Computed values

Crystal, Functional, TS O···H distance (bond cleavage) [Å], "Magnitude of the imaginary vibrational wavenumber at the saddle point, slab kept rigid [cm-1]", net QTAIM charge on the adsorbate in the transition state [e], ZPVE correction to the forward barrier height [eV]
"loss of one H atom from adsorbed COH to the Hf/N-terminated HfN(100) surface, leaving CO* and H*", rev-vdW-DF2, 1.29, 1456, -0.88, -0.16